Calculated properties

With MACE-MPA-0 (machine-learned potential), we obtain for Lu5ScSe4S4 [P1, no. 1] a polycrystalline shear wave velocity of 2.247 km s⁻¹ and an elastic-constant Debye temperature TD of 257.4 K.

With PBEsol, we obtain for Ga2SSeTe [Cc, no. 9] a polycrystalline shear wave velocity of 1.970 km s⁻¹ and an elastic-constant Debye temperature TD of 219.0 K.

With PET-OMAD-S (machine-learned potential), we obtain for Cs5AuAsP [R3m] a polycrystalline shear wave velocity of 1.114 km s⁻¹ and an elastic-constant Debye temperature TD of 111.8 K.

With PET-MAD-S 1.6 (machine-learned potential), we obtain for Ir21Al2Cd [Immm, no. 71] a polycrystalline shear wave velocity of 2.635 km s⁻¹ and an elastic-constant Debye temperature TD of 359.5 K.

Calculations on La3AlS6 [R3] with PET-MAD-S 1.6 (machine-learned potential) yield a polycrystalline shear wave velocity of 2.373 km s⁻¹ and an elastic-constant Debye temperature TD of 269.4 K.

With PET-OMat-S (machine-learned potential), we obtain for Ag2Sb2Se5S [Cm] a polycrystalline shear wave velocity of 1.376 km s⁻¹ and an elastic-constant Debye temperature TD of 151.6 K.

Calculations on ordered ZrIrSi0.75Ge0.25 [Pm, no. 6] with r2SCAN yield a polycrystalline shear wave velocity of 3.216 km s⁻¹ and an elastic-constant Debye temperature TD of 420.9 K.

With MACE-MPA-0 (machine-learned potential), we obtain for PdRh2PtAg2 [C2/m] a polycrystalline shear wave velocity of 2.129 km s⁻¹ and an elastic-constant Debye temperature TD of 283.7 K.